crystal & symmetry & theory & mean longitudinal polar phonon [meV] \\
\hline
HoAgSe2 & P212121 & r²SCAN & 23 \\
MgZn$_3$Te$_4$ (magnesium zinc telluride) & I$\bar{4}$2m & r2SCAN+rVV10 and r2SCAN & 27 \\
Bi4MgTe7 & P-3m1 & r2SCAN+rVV10 and r2SCAN & 16 \\
SnP$_2$Se$_6$ & R3 & r2SCAN+rVV10 and r2SCAN & 21 \\
MgCrO$_4$ (magnesium chromium oxide) & C2/m & r²SCAN & 67 \\
Li2CaGeO4 & I-42m & r²SCAN & 69 \\
Cu$_2$ZnSiSeS$_3$ & Cm & r²SCAN & 37 \\
wurtzite LaN & P6$_3$mc & r²SCAN & 65 \\